Within r²SCAN, orthorhombic TiSiS₂ (#25) is found to have a calculated band-gap energy of 0.00 eV.
tetragonal Ca₂TiRuO₆ (#87) was studied in GGA-PBE, where its density equals 4.657 g cm⁻³, its mean nearest-neighbour distance equals 2.058 Å, its unit cell dimension a equals 5.430 Å, its lattice constant c equals 7.861 Å and its average Ca-site bond length (12 nearest neighbors) equals 2.750 Å.
In2BSbAs2 (Imm2) was studied in GGA-PBEsol, where its formation energy equals 0.05 eV/atom.
Within LDA, WNbAl10 (P312) is found to have a calculated band-gap energy of 0.00 eV.
A sheet of ordered WSe₁.₅Te₀.₅ (in-plane uniaxial ε = +0.75%, ⊥ shortest lattice translation) was studied in GGA-PBE, where its unit cell dimension a equals 3.375 Å, its unit cell dimension b equals 5.886 Å, its mean nearest-neighbour distance equals 2.582 Å, its thickness between the outermost atoms equals 3.563 Å, its shortest W–X distance (X in the first shell) equals 2.549 Å and its distance from tungsten to the furthest atom in its first coordination sphere equals 2.738 Å.
monoclinic Hf₃NiSi₄ (#6) was studied in MACE-MPA-0 (machine-learned potential) (remark: without LO-TO splitting), where its highest optical phonon frequency at Γ equals 404 cm-1.
Within AM05, monoclinic CdHgZn₂S₄ (#8) (-2% (100) biaxial strain) is found to have an atomic volume of 22.0 Å^3/atom.
Within GGA-PBEsol, CsRbZrF6 (P-3m1) (-1.5% uniaxial strain along [1-100]) (remark: doubtful: the result may have an error that comes from the set-up or the analysis) is found to have a me* of 4.56 m0.
BiSmCuO4 (I4mm) (+1.6% uniaxial strain along [100]) was studied in GGA-PBE, where its total magnetic moment per atom equals 0.69 Bohr magnetons per atom.
monoclinic SnGeSSe₃ (#6) (+2.4% biaxial (001) strain at constant perpendicular cell length) was studied in PET-MAD-S 1.6+D3(BJ) (machine-learned potential), where its energy relative to the unstrained structure equals 12.64 meV per atom and its avg. in-plane stress (+ = tension) equals 3.381 GPa.
rhombohedral ZrTiSiN (#160) was studied in WC, where its formation energy equals -1.30 eV/atom.
cubic Lu₄MnGa₁₂ (#229) was studied in GGA-PBE, where its largest on-site spin moment equals 2.250 μB.